| Formula | Space group | Functional | Work function [eV] |
|---|---|---|---|
| (20-25) Zr2PtAl3 surface | R-3m | r2SCAN | 4.04 |